ωB97M-V/C-PCM//B3LYP-D4 predicts that the aqueous Si(OH)3-Ge(GeH3)3 + F⁻ reaction (Si–Ge cleavage, SiGe cluster model) (3 further explicit waters, etchant at 1 mol/L, associative path) (remark: this method missed its lab check; ωB97M-V's barriers for Ge and SiGe are far above those from measured etch rates) has an overall free-energy barrier ΔG‡ (25 °C, largest climb from the reactants or any earlier minimum) of 40.3 kJ mol⁻¹ and a log₁₀(k_TST/s⁻¹) per bond (25 °C, [etchant] = 1 M) of 5.7.